| formula | symmetry | functional | remark | formation energy referenced to the Fm-3m phases of AuIn2 and CuIn2 [meV per atom] |
|---|---|---|---|---|
| AuCuIn4 | No. 123 | rMS-RPBEl | doubtful | -1.558 |
| Au3CuIn8 | No. 221 | r²SCAN | doubtful | -4.469 |